Calculated properties

Compound & Symmetry & Case & Method & Remark & Result \\
\hline
rock-salt PbSe & Fm-3m & interstitial As & G₀W₀@r²SCAN + r²SCAN+rVV10 relaxation energies & a lower state may be missing; spin-orbit coupling matters here, and is left out; not converged with the cell's size; not checked against measurements & transition level above valence band (+1/-1) 0.50 eV \\
hydroxylated monoclinic ZrO2(-111), with 4.5 bridging OH per nm² & - & C atom (bonded to 3 H and C; C-C 1.53 Å) of intact adsorbed AlEt3, coverage 0.75 per nm² & HSE06 ΔSCF on r²SCAN+rVV10 geometries & not checked against measurements; a bond of the surface opens & core-level C 1s binding-energy shift (relative to C bonded to 3 H and C in gaseous AlEt3) -1.06 eV \\
O2 adsorbed on Cl-precovered Ir(111) with 7.8 Cl atoms per nm² & - & supercell area of 1.03 nm² & r²SCAN+rVV10//rev-vdW-DF2 & the same calculation in rev-vdW-DF2 missed its lab check on clean surfaces; the layer rearranges into a higher form than its reference, and a lower one may exist; the search may have missed a lower arrangement of the layer & adsorption energy (negative if bound) -0.76 eV; change in adsorption energy from the clean surface (positive if weaker) 0.79 eV \\
one iron atom adsorbed on the bare (0001) face of β-phase Si3N4 & - & - & rev-vdW-DF2 & the same calculation in r2SCAN+rVV10 missed its lab check on barriers; the surface is metastable, as it has a lower form & hopping diffusion barrier in the easiest direction 1.698 eV \\
a-HfO2 terminated by OH at an areal density of 6.7 nm⁻² & - & band of the Hf-Cl stretch of Cl bonded to Hf (the lower in wavenumber of 2 such; one mode per cell) at the reacting site after the step O-HfCl3* + H2O → O-HfCl2(OH)* + HCl (earlier: HfCl4 binds at O-H and loses Cl as HCl), 1.2 nm² surface cell & GGA-PBEsol & such values missed their lab check in r2SCAN+rVV10; one small patch, and a learned potential made the glass; the product may have lower forms; less sure, as it couples to atoms that were held & harmonic wavenumber 304 cm-1 \\
CH3I/MoSi2(110) (tetragonal phase, Mo/Si-terminated) & - & - & rev-vdW-DF2 & this method missed its lab check & adsorption energy (negative if bound) -1.04 eV; formation energy (against CH4(g), HI(g) and H2(g)) -0.39 eV \\
rutile TiO2 & P42/mnm & Hg on Ti's site, net spin 0 μB at charge +2 and 1 μB at charge +1 & HISS & one charge is never the lowest (negative U); depends on the cell's size; the host also self-traps holes; such values missed their lab check & vertical emission energy if radiative (hole capture at charge +1) 0.22 eV; vertical photoionization energy (hole release from charge +2) 2.52 eV \\
single cobalt adatom on Ta(110) whose surface layer is a quarter Au & - & - & transition-state theory on r²SCAN+rVV10 & not checked against measurements; the added element's arrangement is assumed; the prefactor is assumed, and may be tenfold off & rate per path of exchange with a surface atom (25 °C) 0.00067 s⁻¹; rate per path of exchange with a surface atom (100 °C) 0.98 s⁻¹; rate per path of exchange with a surface atom (250 °C) 4000 s⁻¹; rate per path of exchange with a surface atom (400 °C) 400000 s⁻¹ \\
HfSiO4 & I41/amd & vanadium (V, which isn't a vacancy) on Si's site & HSE06 & less sure for a partly filled d or f shell; the host's gap may be too narrow; this method missed its lab check & transition level above valence band (+1/0) 3.22 eV; transition level below conduction band (+1/0) 4.02 eV; transition level above valence band (0/-1) 4.25 eV; transition level below conduction band (0/-1) 2.99 eV; transition level above valence band (-1/-2) 6.58 eV; transition level below conduction band (-1/-2) 0.66 eV \\
reaction Ti(CH3)Cl3* → Ti(CH2)Cl3* + H* on Al-terminated Al3Ti(110) precovered with 3.6 CH3CH(CH2)CH3 per nm² & - & supercell area of 1.4 nm² & harmonic transition-state theory on RPBE//rev-vdW-DF2 & a lower path may have been missed; may be too fast, as any rise to the separated fragments isn't counted; the reactant is unbound in this method, so this means little & log10 of the forward rate constant in s⁻¹ (200 °C) -11.6; log10 of the forward rate constant in s⁻¹ (300 °C) -7.4; log10 of the forward rate constant in s⁻¹ (400 °C) -4.5 \\
RuAl (CsCl prototype), Σ3 (111)[1-10] symmetric tilt grain boundary, Al on Ru site & - & interface area per antisite atom A = 0.62 nm² & r²SCAN & not checked against measurements & segregation energy from a substitutional site in bulk RuAl (negative if bound) (most stable site) -0.40 eV \\
In2O3 (amorphous) & - & In atom (bonded to 5 O and 1 H; to 6 O without the defect; 1.92 Å from the defect) at an O vacancy with one H 3.8 Å away (charge -1; as H on metal; the missing O was bonded to 3 In; the metals nearest to the vacant site are In at 1.8 Å, In at 1.9 Å, In at 2.2 Å, In at 3.5 Å and In at 3.5 Å) & r²SCAN & such values missed their lab check, which had only other elements; a learned potential made the glass; it may ionize in a larger cell; metals trap two of the electrons, and in HSE06 such forms are almost never as stable as charge +1 & quadrupole coupling C_Q of ¹¹⁵In -146 MHz; field-gradient asymmetry η 0.86 \\
cobalt disilicide (CoSi2) & Fm-3m, cubic & Cr dissolved, chemical-potential range limited by precipitation of the pure elements or by vacancies forming spontaneously, without other compounds as competing phases & optB86b-vdW on r²SCAN geometries & the same calculation in r2SCAN missed its lab check; this route is in doubt & equilibrium activation energy of diffusion by Co vacancies, from its most stable site (Co-rich) 6.22 eV; equilibrium activation energy of diffusion by Co vacancies, from its most stable site (Si-rich) 3.54 eV \\
gallium(III) nitride (GaN) & - & defect pair of Ge replacing Ga and the N vacancy, charge +1, spin 1/2, about C3v symmetry, nucleus: Ga with 3 N at 1.94 Å, 3.19 Å from the atom with the most spin, mean of 3 alike & DD-PBE0 on HSE06 geometries & the isotropic part lacks core polarization & isotropic ⁶⁹Ga hyperfine coupling a 278 MHz; axial ⁶⁹Ga hyperfine coupling b (A∥ = a + 2b) 16.4 MHz \\
bare Re(0001) & - & ordered monolayer of the thiol C18H38S (R-SH → RS* + ½ H2, R = octadecyl), 3.81 molecules per nm², 1 per cell & optB88-vdW on rev-vdW-DF2 geometries & not checked against measurements & reaction energy per molecule (from the uncoated surface and the gas, negative if favourable) -4.04 eV \\
V_Ga near the Al2SiO5/GaN(0001) interface & - & interface 1 between Ga-polar GaN (0001) and Al2SiO5, 6.1 Å into the GaN, site with 4 N bonds, ε_F at VBM of GaN, α-Ga reference & HSE06 & one site in one model; the defect moves or rebonds away from this site; a hybrid's energy for a metal is a doubtful reference; not checked against measurements & formation energy (charge +2) 5.43 eV \\
single F adatom on monolayer WS2 & - & - & r²SCAN+rVV10 & - & distance to the nearest S atom (at its lowest site) 1.87 Å; height above the clean surface's outermost atom (at its lowest site) 1.70 Å; Bader charge (at its lowest site) -0.53 e; magnitude of its Hirshfeld spin moment (at its lowest site) 0.31 μB \\
Ni atom inserted into amorphous As2Se3 & - & q = 0 e, averaged over the simulation cells & r²SCAN & a learned potential made the glass & Bader charge of Ni (at the transition state of migration) 0.26 e; net spin moment (at the transition state of migration) 0.0 μB; distance from Ni to its nearest atom (at the transition state of migration) 2.23 Å; strain energy of the glass (at the transition state of migration) 1.08 eV \\
beta-gallia & C2/m, monoclinic & defect pair of Li replacing Ga and Ti replacing Ga, charge +1, spin 1, on the Ga site with 4 O at a mean 1.84 Å and the Ga site with 6 O at a mean 2.00 Å, about C1 symmetry, nucleus: Ga with 4 O at 1.82 to 1.89 Å, 4.73 Å from the atom with the most spin & HSE06 & the isotropic part lacks core polarization & principal ⁶⁹Ga hyperfine value (smallest in size) -37.7 MHz; principal ⁶⁹Ga hyperfine value (middle in size) -39.4 MHz; principal ⁶⁹Ga hyperfine value (largest in size) -40.3 MHz \\
4 Mg atoms clustered on an α-cristobalite SiO2(101) surface having 4.9 single surface hydroxyls (one OH per Si) per nm² & - & lowest total energy among the structures sampled, no cluster-surface reaction & GGA-PBEsol & the same calculation in r2SCAN+rVV10 missed its lab check & binding energy per atom against isolated adatoms (positive if bound) 0.46 eV; energy per atom relative to the bulk metal 1.07 eV; binding energy per atom against free atoms (positive if bound) 0.64 eV; energy to split into adsorbed clusters of 2 and 2 atoms 1.54 eV \\
gaseous MgH(NiPr2) & - & name: (diisopropylamido)hydridomagnesium & binary-encounter-Bethe (BEB) theory on Hartree-Fock orbitals with an ωB97M-V threshold & not checked against measurements & electron energy at the peak of the ionization cross section 72 eV \\
4H-SiC(000-1), with one H on each top C atom, after replacing 1.0 H per nm² by I & - & 0.98 nm² cell & rev-vdW-DF2//r²SCAN+rVV10 & on the hexagonally stacked one of this polytype's two terraces; r2SCAN+rVV10 missed its lab check on level shifts & shift of the vacuum level from the unmodified surface (against the potential deep in the slab) 0.44 eV \\
Si0.5Ge0.5(100), with OH on each dimer's Si and H on its Ge, on alternate sides of the row & - & etch step (*GeH)(*Si)2Si(OH) + HCl(g) → (*GeH)(*Si)2SiCl + H2O(g) (HCl replacing OH), at the Si that starts bonded to O at 1.66, Si at 2.35, Si at 2.36 and Ge at 2.47 Å, whose 1.66 Å bond breaks, 1.22 nm² cell & r²SCAN+rVV10 & one random arrangement of the alloy & change in the cell's outward dipole (at the transition state, from the surface before the step) -0.01 e Å; Hirshfeld charge of the reacting Si atom (at the transition state) 0.15 e; Hirshfeld charge of the reacting O atom (at the transition state) -0.15 e; Hirshfeld charge of the reacting Cl atom (at the transition state) -0.21 e; Hirshfeld charge of the reacting H atom (at the transition state) 0.16 e; change in the cell's outward dipole (after the step, with any gaseous product gone, from the surface before the step) -0.13 e Å \\
(01-12) surface of α-AlF3 at its hexacoordinate site & - & reaction Al* + 3 F* + 3 HCl(g) → Al vacancy + AlCl3(g) + 3 HF(g) at a top Al atom (originally bonded to 6 F), 1.92 nm² supercell & RPBE//r²SCAN+rVV10 & r2SCAN+rVV10 missed its lab check on which materials etch & overall reaction energy per atom removed 3.94 eV \\